Computed values

Q: What does HSE06 ΔSCF on r2SCAN geometries give for an O atom (of a hydroxyl; neighbours Zn at 2.00 Å (which has 4 O), Zn at 2.15 Å (4 O), In at 2.18 Å (6 O); H at 0.979 Å; 0.98 Å from the defect) at interstitial H (charge +1; as a hydroxyl; nearest metals Zn at 2.5 Å, Zn at 2.5 Å, In at 2.6 Å, Zn at 2.7 Å and Ga at 3.1 Å) in InGaZnO4 in the amorphous state (remark: a learned potential made the glass; includes a lasting rearrangement of the glass; without the cell's charged background, about 0.2 eV higher per unit of positive charge)?
A: The ΔBE(O 1s) relative to the O mean in the defect-free film is 1.69 eV.